CaAgP (P63/mmc) | HSE06 | theoretical minimum vertical gap between the valence and conduction bands 0.84 eV | mass density 4.71 g/cc | energy above the convex hull of competing phases 31 meV per atom
monoclinic LiBe2BO3F2 (No. 5) | HSE06 | theoretical minimum vertical gap between the valence and conduction bands 8.14 eV
orthorhombic HfScNaO4 (No. 36) | HSE06 | theoretical minimum vertical gap between the valence and conduction bands 4.98 eV
rhombohedral MgCsF3 (No. 166) | HSE06 | theoretical minimum vertical gap between the valence and conduction bands 9.14 eV
CaSnO3 (R-3) | r²SCANh | theoretical minimum vertical gap between the valence and conduction bands 5.01 eV | mass density 5.18 g/cc; vs experiment: CaSnO3 (perovskite type, Pnma): density 5.572 g/cm³ (X-ray cell volume)
tetragonal V2AgO2F5 (No. 139) | r²SCAN+rVV10 | theoretical minimum vertical gap between the valence and conduction bands 2.26 eV
K2BaPt2Te4 (Immm) | HSE06 | theoretical minimum vertical gap between the valence and conduction bands 1.45 eV
La2ScMoO6 (P21/c) | r2SCAN | theoretical minimum vertical gap between the valence and conduction bands 1.73 eV